{"formula": "orthorhombic La2Pd3ZnSn4", "sg": "C222", "case": "Pt_Pd (5-fold site), substitution level 1/9", "xc": "HSE03", "mean density of states in a window of roughly ±0.4 eV centred on E_F [states/eV per atom]": 0.360}
{"formula": "orthorhombic Sc5AsSe4", "sg": "Immm", "xc": "PET-OMAD-S (machine-learned potential)", "lowest q = 0 optical phonon frequency ν_opt (minus sign if imaginary) [1/cm]": 71.85}
{"formula": "RbMgSbBr6", "sg": "P312", "case": "(11-20) surface, 7.1 Å film", "xc": "GGA-PBEsol", "E_surf [J m⁻²]": 0.12}
{"formula": "hexagonal Y2SnC", "sg": "P63/mmc", "case": "(10-10) slab, t_film = 12.4 Å", "xc": "HSE", "remark": "doubtful", "vacuum work function [eV]": 3.39}
{"formula": "tetragonal V4W3Mn", "sg": "P4/mmm", "case": "(110) slab, t_film = 4.2 Å", "xc": "r2SCAN+rVV10", "vacuum work function [eV]": 4.80}
{"formula": "trigonal InGeTe3", "sg": "P-31m", "xc": "r2SCAN+rVV10", "elastic stiffness c44 [GPa]": 8.56, "ν_H": 0.258}
{"formula": "AgCu3", "sg": "P4/nmm", "case": "(100) surface, 8.2 Å film", "xc": "GGA-PBEsol", "E_surf [J m⁻²]": 1.58}
{"formula": "triclinic ScSeS", "sg": "P-1", "case": "(100) slab, t_film = 11.2 Å", "xc": "HISS", "remark": "doubtful: the k-mesh, or the interpolation on it, may be too coarse", "E_vac − E_CBM [eV]": 3.65}
{"formula": "Mg4Au3As", "sg": "R-3m", "case": "Ag substituting for Au (14-fold site), 1 in 12", "xc": "r²SCAN", "lattice constant a [Å]": 4.639, "lattice parameter c [Å]": 23.29, "⟨d_NN⟩ (dopant site, 14-fold coordination) [Å]": 3.051, "relative change in mean atomic volume [%]": 0.035}
{"formula": "rhombohedral InAl2N3", "sg": "R3", "case": "V_Al^{0} (site 2 of 2), 24 atoms/cell", "xc": "r²SCAN", "net μ_spin per cell [μB]": 3, "largest on-site spin moment [μB]": 0.625}
{"formula": "tetragonal Pd2Cu", "sg": "I4/mmm", "xc": "r²SCAN", "mean density of states in a window of roughly ±0.2 eV centred on E_F [states/eV per atom]": 1.119, "mean carrier speed at the Fermi energy [10⁵ m/s]": 3.259}
{"formula": "rhombohedral ScGaO3", "sg": "R3", "case": "Ti_Sc (site 1 of 2), substitution level 1/8", "xc": "DD-RSH-CAM", "theoretical energy gap between occupied and unoccupied states [eV]": 4.507, "net μ_spin per cell [μB]": 1, "largest on-site spin moment [μB]": 0.747}
{"formula": "tetragonal HfZrCN", "sg": "P4mm", "case": "V_Hf^{0} (next to 4 C and 2 N), 48 atoms/cell", "xc": "rev-vdW-DF2", "mean density of states in a window of roughly ±0.4 eV centred on E_F [states/eV per atom]": 0.233}
{"formula": "orthorhombic Sr2ZnSb2", "sg": "Cmc21", "case": "Al_Zn, substitution level 1/6", "xc": "BEEF-vdW", "theoretical largest gap near E_F [eV]": 0.434, "theoretical energy gap between occupied and unoccupied states [eV]": 0.000}
{"formula": "rhombohedral La3YO6", "sg": "R-3", "case": "Hf_Y (site 1 of 2), substitution level 1/4", "xc": "GGA-PBEsol", "theoretical largest gap near E_F [eV]": 3.630, "theoretical energy gap between occupied and unoccupied states [eV]": 0.000}
{"formula": "hexagonal Ta2PtAl3", "sg": "P63/mmc", "xc": "PET-OMat-S (machine-learned potential)", "arithmetic mean of the Voigt and Reuss shear moduli [GPa]": 100.1, "polycrystalline Young's modulus (Hill) [GPa]": 251.9, "elastic stiffness c11 [GPa]": 300.7, "elastic stiffness c12 [GPa]": 87.87, "elastic stiffness c13 [GPa]": 116.2, "elastic stiffness c33 [GPa]": 325.3}
{"formula": "monoclinic IrInO4", "sg": "P2/c", "xc": "SCAN+rVV10", "remark": "doubtful: it includes the strain energy of another functional's geometry", "formation energy from the elements [eV/atom]": -1.18}
{"formula": "CaPtAl", "sg": "Pbcm", "case": "(010) surface, 15.1 Å film", "xc": "rev-vdW-DF2", "vacuum work function [eV]": 3.56}
{"formula": "Sc2WBiO8", "sg": "Cmmm", "case": "neutral Sc vacancy, 24-atom cell", "xc": "r2SCAN+SOC", "mean density of states in a window of roughly ±0.4 eV centred on E_F [states/eV per atom]": 0.458}
{"formula": "Cd3Hg2Se5", "sg": "R3m", "case": "Cu substituting for Cd (site 3 of 3), 16.7% Cu", "xc": "r²SCAN", "lattice constant a [Å]": 4.299, "lattice parameter c [Å]": 52.77, "⟨d_NN⟩ (dopant site, 4-fold coordination) [Å]": 2.492, "relative change in mean atomic volume [%]": -3.361}
{"formula": "hexagonal Mg2CoAl3", "sg": "P63/mmc", "case": "V_Mg^{0}, 36 atoms/cell", "xc": "r2SCAN+rVV10", "mean density of states in a window of roughly ±0.4 eV centred on E_F [states/eV per atom]": 0.511}
{"formula": "tetragonal CaAl2Te4", "sg": "P4/nbm", "case": "(100) slab, t_film = 4.0 Å", "xc": "GGA-PBEsol", "ionization potential (IP) [eV]": 5.52}
{"formula": "rhombohedral Fe2O3", "sg": "R-3c", "case": "Co_Fe, substitution level 1/16", "xc": "GGA-PBEsol", "mean density of states in a window of roughly ±0.4 eV centred on E_F [states/eV per atom]": 0.720, "degree of spin polarisation around E_F [%]": -76.75, "net μ_spin per cell [μB]": 15, "largest on-site spin moment [μB]": 0.952}
{"formula": "SrRhZn", "sg": "Pnma", "case": "(010) surface, 9.0 Å film", "xc": "HSEsol+SOC", "remark": "doubtful: it includes the strain energy of another functional's geometry", "E_surf [J m⁻²]": 0.86}
{"formula": "tetragonal SrMg5Y4", "sg": "P4/mmm", "case": "V_Mg^{0} (site 1 of 3), 40-atom supercell, elemental reference states", "xc": "r²SCAN", "formation energy [eV]": 1.76}
{"formula": "orthorhombic Tl2O2ClBr", "sg": "Pmm2", "case": "two-dimensional (2D) nanosheet, number of layers: 1", "xc": "r2SCAN+D3(BJ)", "formation energy from the elements [eV/atom]": -0.81}
{"formula": "trigonal SrCa3Cu4", "sg": "P3m1", "xc": "HSE", "mean density of states in a window of roughly ±0.2 eV centred on E_F [states/eV per atom]": 0.485}
{"formula": "MgAgCu", "sg": "P4/nmm", "xc": "TASK", "theoretical band gap E_g [eV]": 0.00}
{"formula": "CaY5Ag3", "sg": "Amm2", "xc": "HSE", "remark": "doubtful: it includes the strain energy of another functional's geometry", "formation energy from the elements [eV/atom]": -0.17}
{"formula": "Rb4Mg2IClBr6", "sg": "C2/m", "xc": "EV93", "remark": "doubtful", "hole eff. mass (directional harmonic avg.) [m_e]": 1.126}
{"formula": "trigonal ScPdSi", "sg": "P31m", "case": "Y_Sc, substitution level 1/9", "xc": "r²SCAN", "lattice constant a [Å]": 6.593, "lattice parameter c [Å]": 3.963, "⟨d_NN⟩ (dopant site, 15-fold coordination) [Å]": 3.103, "relative change in mean atomic volume [%]": 1.527}
{"formula": "tetragonal Ca2Ir4ZnGa3", "sg": "P-4m2", "case": "Zn_Ca^{0}, 30 atoms/cell", "xc": "HSE", "mean density of states in a window of roughly ±0.4 eV centred on E_F [states/eV per atom]": 0.302}